DFT results

r2SCAN ΔSCF run on zincblende cadmium telluride, Cl_Te–In_Cd, charge 0, atom: Cd with 1 Cl at 2.75 Å and 3 Te at 2.80 to 2.82 Å, 2.8 Å from the defect (remark: such values missed their lab check, which had only other elements) finished: Cd 3d core-level shift relative to the perfect crystal = 0.28 eV, Cd 3d initial-state CLS vs. defect-free bulk = 0.18 eV, screening contribution to the Cd 3d binding-energy shift with respect to the pristine crystal = 0.10 eV
PBEsol ΔSCF on r2SCAN geometries run on α-gallium nitride, Cd_Ga–Li_i, charge 0, atom: Cd with 4 N at 2.13 to 2.25 Å and 1 Li at 2.40 Å, part of the defect (remark: such values missed their lab check, which had only other elements) finished: Cd 3d core-level binding energy shift relative to substitutional Cd on the Ga site in charge state -1 = 0.69 eV